Computed values

Within r²SCAN+rVV10, a surface C atom (bonded to 3 H, and to C of the adsorbate; 1.7 Å above the adsorbate-free surface's top heavy atom) beside reacted GaMe3 (split into C2H6Ga (on O) and C2H6 (with CH3 from the slab, with no bond to the surface)) on OCH3-terminated α-cristobalite SiO2(101) (4.9 OCH3/nm²) (θ = 0.61 nm⁻²) (remark: other products may be lower) is found to have a bond length C-H of 1.09 Å and a bond length C-C (to the adsorbate) of 1.52 Å.
Within r²SCAN+rVV10, a C atom (in C11H24N3Zr; bonded to H and 2 C; one of 4 alike) of reacted ZrCp(NMe2)3 (turned into C11H24N3Zr (with H from the slab, on Hf and O)) on hydroxylated m-HfO2(001) at a bridging OH coverage of 7.6 nm⁻² (θ = 0.95 nm⁻²) (remark: other products may be lower) is found to have a bond length C-H of 1.08 Å, a shortest bond length C-C of 1.38 Å, a longest bond length C-C of 1.45 Å and a height above the adsorbate-free surface's top heavy atom of 1.7 Å.
A C atom (bonded to 3 H and C; C-C 1.53 Å; one of 3 alike) of intact adsorbed SiH3(NiPr2) on GaN(10-10) (clean surface) (θ = 1.01 nm⁻²) was studied in r²SCAN+rVV10 (remark: at best metastable, as a reacted form is lower), where its bond length C-H equals 1.09 Å and its height above the adsorbate-free surface's top heavy atom equals 3.7 Å.
A C atom (bonded to H, 2 C and La; one of 15 alike) of intact adsorbed LaCp3 on hydroxylated α-Al2O3(0001) surface with 15.3 bridging OH groups per nm² (θ = 0.73 nm⁻²) was studied in r²SCAN+rVV10, where its bond length C-H equals 1.08 Å, its bond length C-C equals 1.41 Å, its bond length C-La equals 2.85 Å and its height above the adsorbate-free surface's top heavy atom equals 4.3 Å.
Within r²SCAN+rVV10, a C atom (in CH3; bonded to 3 H, and to 3 Co of the surface) of reacted AlHMe2 (split into CH3Al (on Co), H (on Co) and CH3 (on Co)) on bare Co(0001) (coverage 1.19 per nm²) (remark: other products may be lower) is found to have a bond length C-H of 1.11 Å, a bond length C-Co (to the surface) of 2.16 Å and a height above the adsorbate-free surface's top heavy atom of 1.7 Å.
A C atom (bonded to H and 2 C, and to 3 W of the surface) of intact adsorbed tricarbonyl(1,3-cyclohexadiene)ruthenium on clean (110) surface of tungsten (θ = 0.88 nm⁻²) was studied in r²SCAN+rVV10 (remark: partly dissociated, with a bond stretched by over 18%), where its bond length C-H equals 1.17 Å, its shortest bond length C-C equals 1.50 Å, its longest bond length C-C equals 1.52 Å, its shortest bond length C-W (to the surface) equals 2.32 Å, its longest bond length C-W (to the surface) equals 2.51 Å and its height above the adsorbate-free surface's top heavy atom equals 1.7 Å.
Within r²SCAN+rVV10, a C atom (in C5H7CuO2; bonded to H and 2 C) of the adsorbed product of the step Cu(acac)2 → Cu(acac)* + acac* on bare Ir(111) (coverage 0.98 per nm²) (remark: the product may have lower forms) is found to have a bond length C-H of 1.08 Å, a bond length C-C of 1.40 Å and a height above the adsorbate-free surface's top heavy atom of 5.0 Å.
A C atom (in CH3; bonded to 3 H, and to 3 Cu of the surface; one of 2 alike) of the adsorbed product of the step AlMe* → Al* + Me* (earlier: AlMe3 monomer dissociates at its bond to Me, then the fragment gives Me to the face) on clean (111) surface of copper (θ = 1.14 nm⁻²) was studied in r²SCAN+rVV10 (remark: the product may have lower forms), where its bond length C-H equals 1.10 Å, its shortest bond length C-Cu (to the surface) equals 2.19 Å, its longest bond length C-Cu (to the surface) equals 2.22 Å and its height above the adsorbate-free surface's top heavy atom equals 1.7 Å.
Within r²SCAN+rVV10, a C atom (bonded to 3 H and C; one of 6 alike) of intact adsorbed SiH2(NHtBu)2 on (0001) face of ruthenium with 25% of its hcp hollows filled by oxygen in a 2×2 superstructure (θ = 0.57 nm⁻²) (remark: at best metastable, as a reacted form is lower) is found to have a bond length C-H of 1.09 Å, a bond length C-C of 1.53 Å and a height above the adsorbate-free surface's top heavy atom of 2.7 Å.